Q: What does GGA-PBEsol give for MgPbZnSnTe4 in P2/m?
A: The arithmetic mean of the Voigt and Reuss shear moduli is 22.34 GPa, the polycrystalline Young's modulus (Hill) is 58.33 GPa, the Poisson's ratio (Hill) is 0.306, the speed of sound (longitudinal, polycrystalline) is 3.418 km s⁻¹, the polycrystalline transverse sound velocity is 1.808 km s⁻¹ and the Debye temperature from elastic constants is 197.8 K.